First-principles data

r2SCAN on r2SCAN+rVV10 geometries predicts that the reaction Si-N + H2S → Si-SH + H-N of one molecule with one Si-N bond in amorphous hydrogenated silicon carbonitride (a-SiCN:H) containing 39 at.% hydrogen (Si36N22C28H54 model) (at one 1.73 Å bond picked as typical, with the attacked Si bonded to 2 N and 2 C, and the leaving N to 1 H and 2 Si at angles of 121° and 123° to the bond) (remark: not checked against measurements; the glass is a bond-switching model) has a relative energy ΔE of the reactant complex (free gas + empty glass = 0) of -0.01 eV.
rev-vdW-DF2 on r2SCAN+rVV10 geometries predicts that the reaction Si-O + HBr → Si-Br + H-O of one molecule with one Si-O bond in OSG (SiCOH) with two methyl groups per three Si atoms (modeled as Si27C18O45H54) (at one 1.63 Å bond picked for a low transition state, with the attacked Si bonded to 3 O and 1 C, and the leaving O to 2 Si at an angle of 140° to the bond) (remark: not checked against measurements; the glass is a bond-switching model) has a relative energy ΔE of the reactant complex (free gas + empty glass = 0) of -0.33 eV.